Calculated properties

- Si₃Ge (space group P-4m2) in which C replaces 0.521% of the Si atoms (1.9×10²⁰ cm⁻³), ordered alloy, periodic array of neutral dopants, site beside 4 Si, at the undoped r2SCAN lattice, site symmetry -42m: r2SCAN (remark: not checked against measurements; another form is close in energy, and other methods may prefer it) mean nearest-neighbor distance of C 2.021 Å, displacement of C from the lattice site 0.00 Å, mean nearest-neighbor distance of the replaced atom in the undoped host 2.362 Å, mean linear lattice strain if the cell were freed -0.159 %, lattice strain along c if the cell were freed -0.153 %, lattice strain perpendicular to c if the cell were freed -0.163 %
- Si₃Ge (space group P-4m2) in which C replaces 1.56% of the Ge atoms (1.9×10²⁰ cm⁻³), ordered alloy, periodic array of neutral dopants, at the undoped r2SCAN lattice, site symmetry -42m: r2SCAN (remark: not checked against measurements) mean nearest-neighbor distance of C 2.017 Å, displacement of C from the lattice site 0.00 Å, mean nearest-neighbor distance of the replaced atom in the undoped host 2.396 Å